WC run on Mg2SnGeO6 [#12] (remark: doubtful: it includes the strain energy of another functional's geometry) finished: mixing energy relative to MgGeO3 and MgSnO3 in the Cmcm structure = 11.84 meV atom⁻¹